First-principles data

Compound; Symmetry; Method; Shear modulus [GPa]; Young's modulus [GPa]; Poisson ratio; Density [g/cm³]; Hydrostatic bulk modulus [GPa]; Universal anisotropy index
Sc12MgAl3; P4/mmm; r²SCAN; 41.2; 101; 0.23; 2.97; 61.8; 0.42